First-principles data

amorphous SiOₓ (x = 1.5) containing one interstitial Y atom, charge state +1, averaged over cells | PBEsol on r2SCAN geometries (remark: not checked against measurements; the glass is a bond-switching model; charge or spin leaves the guest in some cells; a lower path may be missing; the glass settles at the lowest site, which raises the barrier) | migration energy barrier to a distance of 10 Å, referenced to the lowest site: 2.03 eV
a-SiO2 with one OH per six Si and one extra Sn atom, charge state 0, averaged over cells | DFT-r2SCAN (remark: not checked against measurements; the glass is a bond-switching model; a lower path may be missing) | migration energy barrier to a distance of 10 Å, referenced to the lowest site: 2.60 eV
an extra Ag atom in amorphous Al2O3, charge +1, mean over cells | DD-PBE0 on r2SCAN geometries (remark: not checked against measurements; a learned potential made the glass; a lower path may be missing; the glass settles at the lowest site, which raises the barrier) | migration energy barrier to a distance of 10 Å, referenced to the lowest site: 2.50 eV
extra nickel atom in porous organosilicate glass (SiCOH) with a 2:3 methyl-to-Si ratio, charge state +1, averaged over cells | PBEsol on r2SCAN geometries (remark: not checked against measurements; the glass is a bond-switching model) | migration energy barrier to a distance of 10 Å, referenced to the lowest site: 0.94 eV
an extra Ru atom in amorphous GeO2, charge +1, mean over cells | DD-PBE0 on r2SCAN geometries (remark: not checked against measurements; a learned potential made the glass; an electronic state is unsure) | migration energy barrier to a distance of 10 Å, referenced to the lowest site: 2.22 eV
single Ir impurity in carbon-doped silicon oxide (SiCOH) with 25% CH2 bridging, charge state 0, averaged over cells | DFT-r2SCAN (remark: not checked against measurements; the glass is a bond-switching model; a saddle is unconfirmed; a lower path may be missing) | migration energy barrier to a distance of 10 Å, referenced to the lowest site: 3.31 eV
interstitial Sr atom in organosilicate glass (SiCOH) with one methyl per three Si atoms, charge state +2, averaged over cells | HSE06 on r2SCAN geometries (remark: not checked against measurements; the glass is a bond-switching model) | migration energy barrier to a distance of 10 Å, referenced to the lowest site: 1.17 eV
an extra Ge atom in amorphous Ta2O5, charge +4, mean over cells | DD-PBE0 on r2SCAN geometries (remark: not checked against measurements; a learned potential made the glass; a lower path may be missing) | migration energy barrier to a distance of 10 Å, referenced to the lowest site: 2.87 eV
excess Mo atom in non-crystalline Al3O3N, charge state 0, averaged over cells | DD-PBE0 on r2SCAN geometries (remark: not checked against measurements; a learned potential made the glass; an electronic state is unsure) | migration energy barrier to a distance of 10 Å, referenced to the lowest site: 3.47 eV
an extra Ru atom in porous organosilicate glass (SiCOH) with two methyl groups to three Si, charge 0, mean over cells | r2SCAN+rVV10 on r2SCAN geometries (remark: not checked against measurements; the glass is a bond-switching model; an electronic state is unsure; a saddle is unconfirmed; a lower path may be missing) | migration energy barrier to a distance of 10 Å, referenced to the lowest site: 2.27 eV
excess Zn atom in non-crystalline MgSiO3, charge state +2, averaged over cells | DD-PBE0 on r2SCAN geometries (remark: not checked against measurements; a learned potential made the glass; a lower path may be missing) | migration energy barrier to a distance of 10 Å, referenced to the lowest site: 2.69 eV
excess Co atom in non-crystalline Si4O5N2, charge state 0, averaged over cells | HSE06 on r2SCAN geometries (remark: not checked against measurements; a learned potential made the glass; charge or spin leaves the guest in some cells; an electronic state is unsure; a lower path may be missing) | migration energy barrier to a distance of 10 Å, referenced to the lowest site: 2.07 eV
excess Ag atom dissolved in methylated organosilicate (SiCOH), one –CH3 per Si, charge state +1, averaged over cells | DD-PBE0 on r2SCAN geometries (remark: not checked against measurements; the glass is a bond-switching model; a lower path may be missing) | migration energy barrier to a distance of 10 Å, referenced to the lowest site: 0.67 eV
excess Mo atom in non-crystalline Sc2O3, charge state 0, averaged over cells | DFT-r2SCAN (remark: not checked against measurements; a learned potential made the glass; a lower path may be missing) | migration energy barrier to a distance of 10 Å, referenced to the lowest site: 2.43 eV